We ran DFT-HSE06 on the complex formed by Al substituting for Hf and Ti substituting for Hf in monoclinic hafnium(IV) oxide (charge 0, spin 1/2, about C1 symmetry, nucleus: O with 1 Al at 2.10 Å, 1 Ti at 2.24 Å and 1 Hf at 2.26 Å, with the most spin) (remark: a lower, rearranged state exists) and found that its isotropic ¹⁷O hyperfine constant A_iso is -50.3 MHz, its ¹⁷O anisotropic hfi parameter (A∥ − a)/2 is -129 MHz, its ¹⁷O CQ is -14.4 MHz, its quadrupolar asymmetry parameter ηQ is 0.21, its Voronoi spin population of the atom is 0.892 electrons and its s-projected spin magnetization within the atom's PAW sphere is 0.013 electrons. When Ga on Al's site next to Zn on Al's site in α-Al2O3 [R-3c] (charge 0, spin 1/2, about C1 symmetry, nucleus: O with 3 Al at 1.88 to 2.02 Å, with the most spin) is calculated with r2SCAN on HSE06 geometries (remark: HSE06, which gave the structure, may spread the hole too far; in a test radical the isotropic part was over 25% off the all-electron value), the isotropic ¹⁷O hyperfine constant A_iso is -63.5 MHz and the ¹⁷O anisotropic hfi parameter (A∥ − a)/2 is -75.0 MHz.